DFT results

Within TASK, the oxygen vacancy with 2 neighboring O replaced by 2 N near the interface between amorphous SiO2 and amorphous InGaZnO4 (model 2) (0.4 Å from interface 1 on the amorphous SiO2 side) (remark: one site in one model; one charge is only metastable; includes a wider rearrangement of the stack; its depth differs with its charge; the same calculation in HSE06 missed its lab check) is found to have an E_t − E_v (0/-2), a-InGaZnO4 of 2.87 eV.